Al2O3 on InGa3Zn2O8 (both amorphous), O atom (bonded to 2 Ga at 1.85 to 1.89 Å and 1 Zn at 2.05 Å; 4.7 Å from the defect's centre; 1.0 Å into the amorphous InGa3Zn2O8 from the interface) at N on O's site with added H (charge 0; 1.0 Å into the amorphous InGa3Zn2O8 from the interface) in a stack / HSE06 ΔSCF (remark: atoms' shifts narrowly missed their lab check; one small model of the interface) / core-level O 1s binding-energy shift (relative to the mean line inside the amorphous InGa3Zn2O8 without the defect) -0.20 eV
bixbyite In2O3, Sn on the In site next to Zn on the In site, charge 0, on the In site with 6 O at 2.13 to 2.23 Å and the In site with 6 O at 2.18 Å, atom: O with 1 Sn at 2.05 Å, 2 In at 2.13 to 2.21 Å and 1 Zn at 2.41 Å, 2.1 Å from the defect / r²SCAN ΔSCF (remark: such values missed their lab check) / core-level O 1s binding-energy shift (relative to the perfect crystal) -0.05 eV / initial-state part of the O 1s shift (relative to the perfect crystal) -0.09 eV / final-state (screening) part of the O 1s shift (relative to the perfect crystal) 0.04 eV
amorphous ZrO2 with one added Sn atom, defect charge 0, energetically preferred site of each cell, arithmetic mean over cells / HSE06 on r²SCAN geometries (remark: not checked against measurements; a learned potential made the glass) / solution energy (against a free Sn atom) -0.17 eV
polar Pca2₁ phase of Hf0.5Zr0.5O2 with 6.25 cat.% Sn, (111) film, 0% biaxial strain, one Hf15Zr15Sn2O64 SQS, lowest-barrier unconstrained switching path found, 32 f.u. / DFT-LDA (remark: not checked against measurements) / switching barrier 50.7 meV per formula unit
α-cristobalite SiO2(101) slab terminated by 2.4 Me3SiO and 2.4 OH groups per nm² of surface, surface Si atom (bonded to H, O and 2 C, and to B of the adsorbate; 1.5 Å below the adsorbate-free surface's top heavy atom) beside reacted BH3 (turned into CH6B (with CH3 from the slab, on Si)), θ = 0.61 nm⁻² / HSE06 ΔSCF on r²SCAN+rVV10 geometries (remark: its lab check passed, but had no case like this; one of several forms of this termination; other products may be lower) / core-level Si 2p3/2 binding energy (from the vacuum level of the adsorbate-free surface, calibrated to one measured line) 106.91 eV / core-level Si 2p3/2 binding-energy shift (relative to the substrate's own line) -0.96 eV
gaseous As(iPr)3, name: triisopropylarsine / ωB97X-D3(BJ) / shortest As-C distance (center to ligand) 1.977 Å / longest As-C distance (center to ligand) 1.987 Å / smallest C-As-C angle 100 degrees / largest C-As-C angle 102 degrees
F-terminated Si(100)-(2×1) (one F per dimer atom), one impact of a neutral 50 eV Ar atom, normal incidence, aimed 0.1 Å from the highest Si atom, on a line passing 0.59 Å from an F 1.5 Å above the top and 0.10 Å from an Si at the top, slab at 0 K, depths below the host's highest atom, negative above it / r²SCAN molecular dynamics (remark: one trajectory, not a mean) / kinetic energy of the slab (at 0.8 fs) 0.00 eV / kinetic energy of the slab (at 5 fs) 0.00 eV / kinetic energy of the slab (at 9.2 fs) 0.04 eV / kinetic energy of the slab (at 13.6 fs) 1.87 eV / kinetic energy of the slab (at 16.7 fs) 8.72 eV / kinetic energy of the slab (at 19.1 fs) 17.66 eV
hydroxylated (-111)-oriented monoclinic HfO2 surface with 2.3 × 10¹⁴ terminal and 2.3 × 10¹⁴ bridging OH per cm², band of the bend of OH bonded to two Hf (the 2nd highest in wavenumber of 3 such; one mode per cell) at the reacting site before the step O-H* + O-HfCl3* → (O)2HfCl2* + HCl (earlier: HfCl4 binds at O-H and loses Cl as HCl), cell area 1.3 nm² / r²SCAN+rVV10 (remark: such values missed their lab check in r2SCAN+rVV10) / harmonic wavenumber 933 cm-1 / harmonic wavenumber with D in place of H 672 cm-1
uncovered InAs(110), band of the rock of CH3 bonded to N (the higher in wavenumber of 2 such; one mode per cell) at the reacting site after the step SiMe3(NMe2) → SiMe3* + NMe2*, cell area 1.6 nm² / r²SCAN+rVV10 (remark: the product may have lower forms) / share of the named motion in the band 75 %
(01-12) surface of α-AlF3 at its hexacoordinate site, reaction Al* + 3 F* + 3 Zn(C2H5)2(g) → Al vacancy + Al(C2H5)3(g) + 3 ZnF(C2H5)(g) at a top Al atom (originally bonded to 6 F), 1.92 nm² surface cell / r²SCAN+rVV10 (remark: this method missed its lab check on which materials etch) / overall reaction energy per atom removed 8.07 eV
Mo(110) without adsorbates, one impact of a neutral 25 eV Ne atom, target at 0 K, bombarded at normal incidence, line of incidence 0.87 Å from Mo in the surface plane and 0.84 Å from Mo 2.1 Å beneath it, depth zero at the highest host atom, negative on the vacuum side / r²SCAN molecular dynamics (remark: one trajectory, not a mean) / kinetic energy of the projectile (at 0.8 fs) 25.03 eV / kinetic energy of the projectile (at 5 fs) 24.97 eV / kinetic energy of the projectile (at 9.3 fs) 24.61 eV / kinetic energy of the projectile (at 13.5 fs) 22.41 eV / kinetic energy of the projectile (at 19.6 fs) 7.20 eV / kinetic energy of the projectile (at 27 fs) 11.01 eV
anatase (TiO2), vacant O site next to a H interstitial defect, charge +1, C2v symmetry, local vibrational mode: the 2nd highest of 2 / PBEsol at r²SCAN's lattice (remark: the H fills the vacancy) / harmonic wavenumber (72-site cell, one k-point) 1033 cm-1
gas-phase dissociative ionization e⁻ + V(O)Et3 → VEt3 + O⁺ + 2 e⁻ / r²SCAN-D4//ωB97X-D3(BJ) (remark: not checked against measurements) / thermochemical threshold energy at 0 K 20.64 eV
bare β-Ga2O3(010), surface Ga atom (bonded to H and 3 O; 0.1 Å above the adsorbate-free surface's top heavy atom) beside reacted Si2H6 (split into H5Si2 (on O) and H (on Ga)), coverage 0.73 per nm² / r²SCAN+rVV10 (remark: the surface is metastable, as it has a lower form; other products may be lower) / bond length Ga-H 1.53 Å / shortest bond length Ga-O 1.84 Å / longest bond length Ga-O 1.96 Å
elementary step CCOH* + * → CCO* + H* on Ir(100) / r²SCAN+rVV10//rev-vdW-DF2 (remark: the same calculation in rev-vdW-DF2 missed its lab check) / activation barrier from the adsorbed reactant 1.17 eV
Nb3Al (No. 223), free-standing 0.64 nm thick (110) film, slab of 7 atomic layers cleaved to leave Nb 0.92 Å above the underlying Al plane on each face / r2SCAN meta-GGA / density of states at the Fermi level 0.795 states/(eV atom)
initially bare TiN(100), then modified (N replaced by 3 Cl: 2.8 per nm²), recoil ejection of TiCl from the surface, kick along the outward normal to the group TiCl as a whole with ligands that it shared with its neighbours, which has 1 Ti-N, 3 Ti-Cl and 1 Cl-Ti bonds to the surface and whose Ti lies 0.48 Å below the highest atom, 0.71 nm² cell at 0 K, one trajectory after a recoil of 10.74 eV / r²SCAN molecular dynamics / gain in potential energy (at 89.75 fs) 5.52 eV / gain in potential energy (at 110.06 fs) 6.22 eV / gain in potential energy (at 132.97 fs) 6.67 eV / gain in potential energy (at 159.8 fs) 6.89 eV
AlN(10-10) fully covered with Al–NH2 and N–H groups (one adsorbate per top-layer Al or N), band of the antisymmetric N-H stretch of weakly hydrogen-bonded NH2 bonded to Hf (one mode per cell) at the reacting site before the step N-H* + N-Hf(NH2)3* → (N)2Hf(NH2)2* + NH3 (earlier: HfCl4 binds at N-H and loses Cl as HCl, then NH3 replaces the grafted group's Cl with NH2, releasing HCl (three times)), cell area 0.9 nm² / DFT (PBEsol) (remark: another conformer than in r2SCAN+rVV10) / harmonic wavenumber 3449 cm-1
Al3Sc (No. 221), L12 structure, shear along [11-2] on (111) at a constant pressure of 4 GPa, other stresses relaxed, stress and strain taken relative to the hydrostatic state / r2SCAN meta-GGA / strain normal to the plane (at 1.4% shear strain) 0.0 % / strain normal to the plane (at 3.5% shear strain) 0.1 % / strain normal to the plane (at 7% shear strain) 0.4 % / strain normal to the plane (at 10.5% shear strain) 1.0 % / strain normal to the plane (at 14% shear strain) 1.9 % / strain normal to the plane (at 17.5% shear strain) 2.7 %
bare NiSi(010), in the setting Pnma, whose b is the shortest axis, surface Ni atom (bonded to 4 Si, and to C of the adsorbate; 0.1 Å above the adsorbate-free surface's top heavy atom) beside intact adsorbed CpH, coverage 0.89 per nm² / PBEsol ΔSCF on r²SCAN+rVV10 geometries (remark: its lab check passed, but had no case like this; the thin slab distorts; the surface is metastable, as it has a lower form; its calibration, in a metal, may not carry over) / core-level Ni 2p3/2 binding energy (from the Fermi level, calibrated to one measured line) 852.88 eV
amorphous multicomponent oxide with In, Ga and Zn cations in a mole ratio of 2:3:1, Ga atom (bonded to 5 O; 3.12 Å from the defect) at interstitial H (charge -1; as H on metal; nearest metals In at 1.9 Å, In at 1.9 Å, In at 2.8 Å, Ga at 3.0 Å and Ga at 3.1 Å) / r2SCAN meta-GGA (remark: not checked against measurements; a learned potential made the glass; usually not the lowest form at this charge; includes a lasting rearrangement of the glass; without the cell's charged background, about 0.2 eV higher per unit of positive charge; with the core hole its sign may differ) / initial-state Ga 1s binding-energy shift (relative to its element's mean in the defect-free film) -0.02 eV / initial-state Ga 1s binding-energy shift (relative to the same atom without the defect) 0.02 eV
gas-phase insertion MoCp2Cl2 + SiCl2 → Mo(SiCl3)Cp2Cl / PW6B95-D3(BJ)//ωB97X-D3(BJ) (remark: the same calculation in ωB97M-V missed its lab check on activation energies; spin-contaminated) / activation enthalpy at 298 K (from separated reactants, singlet path) -10.7 kJ/mol
amorphous Ga-Zn-O with Ga:Zn = 2:1, Ga atom (bonded to 4 O; 3.94 Å from the defect) at interstitial H (charge -1; as a hydroxyl; nearest metals Ga at 2.4 Å, Zn at 2.5 Å, Zn at 2.7 Å, Ga at 3.2 Å and Ga at 3.2 Å) / LAK on r²SCAN geometries (remark: such values missed their lab check; a learned potential made the glass; metals trap two of the electrons) / quadrupole coupling C_Q of ⁷¹Ga 18.4 MHz
CaF2 (No. 225), H interstitial defect, net spin moment: 1 μB for charge 0, 0 μB for charge -1 / DD-r²SCAN (remark: one charge is never the lowest (negative U); such values missed their lab check) / emission width at 0 K (electron capture at charge 0) 0.75 eV / emission width at 0 K (hole capture at charge -1) 0.76 eV